{"formula": "gas-phase dissociation SiPhCl2 → SiPhCl + Cl", "xc": "ωB97M-V//ωB97X-D3(BJ)", "remark": "not checked against measurements", "bond strength (BDE, 0 K) [eV]": 3.14}
{"formula": "hydrogenated amorphous carbon (a-C:H) with 36% H (modelled as C96H54)", "case": "reaction C=C + H2O → C(OH)-CH of one molecule with one C=C bond, at one 1.35 Å bond picked for a low transition state, with the attacked C bonded to 3 C, and the double bond's other C to 3 C at angles of 109° and 115° to the bond", "xc": "PBE0-D3(BJ) on r²SCAN+rVV10 geometries", "remark": "barely checked against measurements; the glass is a bond-switching model; probably about 0.2 eV too low, to judge by coupled cluster on molecules", "ΔE‡ (relative to the separated gas molecule and glass) [eV]": 2.00, "reaction barrier measured from the molecule's most stable state beside the bond [eV]": 2.16}
{"formula": "bare NiAl(110)", "case": "C atom (bonded to 3 H and N; one of 3 alike) of intact adsorbed NMe3, coverage 1.08 per nm²", "xc": "PBEsol ΔSCF on r²SCAN+rVV10 geometries", "remark": "its lab check passed, but had no case like this; the hole is probably overscreened in this small cell", "BE(C 1s) relative to the Fermi edge with single-line experimental calibration [eV]": 285.94}
{"formula": "hexagonal wurtzite Al₀.₆₇Sc₀.₃₃N having Zn on 6.25% of its cation sites and compensating vacancies on 2.08% of its N sites", "case": "fully relaxed, single Al₂₉Sc₁₆Zn₃N₄₇ SQS", "xc": "r²SCAN+rVV10", "mean Z*⊥(Al), perpendicular to c [e]": 2.63, "average Born effective charge of Al, ∥ c [e]": 2.76, "mean Z*⊥(Sc), perpendicular to c [e]": 3.00, "average Born effective charge of Sc, ∥ c [e]": 3.27, "mean Z*⊥(Zn), perpendicular to c [e]": 1.71, "average Born effective charge of Zn, ∥ c [e]": 1.60}
{"formula": "first intermediate in the aqueous cleavage of the Si-O bond of Si(OH)3-OH by HF2⁻", "case": "3 further explicit waters, etchant at 1 mol/L, associative path; at this point: adduct", "xc": "B3LYP-D4/C-PCM", "d(Si–O) for the bond to the leaving group [Å]": 1.751, "Si–F bond distance (new bond) [Å]": 1.757, "angle between the newly formed bond and the leaving-group bond [degrees]": 179}
{"formula": "ZrO₂:Sc (Pca2₁, 6.25% cation-site substitution, 1.56% of O sites vacant for charge balance)", "case": "(111) film, +1% epitaxial strain, one Zr₃₀Sc₂O₆₃ SQS supercell", "xc": "r²SCAN", "remark": "not checked against measurements", "unit-cell dimension a [Å]": 5.296, "lattice constant b [Å]": 5.086, "lattice constant c [Å]": 5.129}
{"formula": "pseudomorphic Re/W(110)", "xc": "RPBE", "remark": "the same calculation in r2SCAN+rVV10 missed its lab check on wetting", "energy per atom to add ML 1, referenced to strain-free bulk metal (negative if wetting) [eV]": 0.01, "energy cost per atom of growing monolayer 2 from strain-free bulk metal [eV]": 0.19, "energy cost per atom of growing monolayer 3 from strain-free bulk metal [eV]": 0.22, "surface energy change Δγ at 1 ML, with the film metal referenced to its bulk [J m-2]": 0.02, "Eb per atom at 1 ML vs. free atoms (positive = bound) [eV]": 7.04, "energy per atom for the first ML to go subsurface, under the outermost substrate layer [eV]": 0.27}
{"formula": "cubic metallic silver (Ag)", "sg": "Fm3̄m", "case": "F bound to a monovacancy, nearest neighbors of F: 12 Ag", "xc": "r²SCAN", "remark": "not checked against measurements", "interstitial F–vacancy binding energy without zero-point correction (positive = attractive) [eV]": 1.27}
{"formula": "In-Zn-O in the amorphous phase (In:Zn at. ratio 1:3)", "case": "H atom (neighbours Zn at 1.59 Å (which has 3 O), Zn at 1.88 Å (4 O); nearest O at 2.40 and 2.59 Å) at an O vacancy holding one H (charge -1; as H on metal; the missing O was bonded to 1 In and 3 Zn; nearest metals Zn at 1.5 Å, Zn at 1.7 Å, Zn at 1.8 Å, Zn at 2.6 Å and Zn at 2.9 Å)", "xc": "r²SCAN", "remark": "such values missed their lab check, which had only other elements; a learned potential made the glass; metals trap two of the electrons, and in HSE06 such forms are almost never as stable as charge +1", "NQCC C_Q for ²H [MHz]": 0.078, "electric-field-gradient (EFG) asymmetry η": 0.06}
{"formula": "Si(001)-(2×1):H with a single C atom directly beneath the reaction site", "case": "reaction SiCl2(g) + H* → SiHCl2* (insertion in a surface bond) at a surface Si atom, in-plane supercell area 2.36 nm²", "xc": "HSE06-D3(BJ)//r²SCAN+rVV10", "remark": "not checked against measurements", "barrier height referenced to the adsorbed state [eV]": 0.56, "transition-state energy relative to the separated reactants [eV]": -0.31, "reverse barrier [eV]": 1.77, "overall reaction barrier, maximum energy rise from any state to a subsequent state [eV]": 0.56}
{"formula": "otherwise Cl-terminated Si(001)-(2×1)", "case": "reaction SiH3Cl(g) → SiH2Cl* + H* (dissociative adsorption) at the two atoms of one dimer (bare Si and bare Si), A_cell = 2.36 nm²", "xc": "r²SCAN+rVV10", "remark": "its k-points omit Γ, so the gap may be too wide", "position of the slab's highest filled level on the vacuum scale prior to the reaction step [eV]": -6.06, "pre-reaction slab LUMO (vs. vacuum) [eV]": -4.90}
{"formula": "surface reaction SiCl₄* → SiCl₃* + Cl* on the Si-terminated PtSi(011) surface (axes b < a < c)", "xc": "optB88-vdW//rev-vdW-DF2", "remark": "not checked against measurements", "energy change of the surface reaction, each species adsorbed on its own [eV]": -1.45}